Computed values

- Mo [Im-3m], Ru-O pair (Ru on Mo's site and interstitial O), 108-site supercell, 2.95 Å apart, sharing 2 host neighbours, O beside 4 Mo: RPBE on rescaled r2SCAN geometries (remark: not checked against measurements; the interaction reaches far, so further shells and periodic images may matter) binding energy Eb (positive values indicate an attractive interaction) 0.228 eV
- cubic copper [Fm-3m], Rh_Cu + N_i defect complex, separated by 4.07 Å, 1 host atom adjacent to both, 6 Cu around N, 108-site supercell: RPBE on rescaled r2SCAN geometries (remark: not checked against measurements) binding energy Eb (positive values indicate an attractive interaction) 0.011 eV
- cubic iridium [Fm-3m], F-O pair (both atoms off-center substitutionals on Ir sites), 108-atom supercell, d(F–O) = 2.56 Å, site separation 2.72 Å, no common host neighbours, F coordinated by 2 Ir, O by 3 Ir: PBEsol on rescaled r2SCAN geometries (remark: the same calculation in r2SCAN missed its lab check on indium's pairs in Cu and Ag; may include binding to the vacancies beside the guests; the interaction reaches far, so further shells and periodic images may matter) binding energy Eb (positive values indicate an attractive interaction) 1.316 eV
- hexagonal elemental ruthenium [P63/mmc], W_Ru + H_i defect complex, 3.32 Å pair in a 96-site cell, 3 host atoms common to both first shells, H–Ru coordination number 6: RPBE on rescaled r2SCAN geometries (remark: not checked against measurements) binding energy Eb (positive values indicate an attractive interaction) 0.020 eV